{"formula": "monoclinic Nb₂TaSc₃C₆", "sg": "C2/m", "xc": "r2SCAN meta-GGA", "single-crystal elastic constant C11 [GPa]": 485, "single-crystal elastic constant C12 [GPa]": 116, "single-crystal elastic constant C13 [GPa]": 119, "single-crystal elastic constant C22 [GPa]": 486, "single-crystal elastic constant C23 [GPa]": 120, "single-crystal elastic constant C33 [GPa]": 456}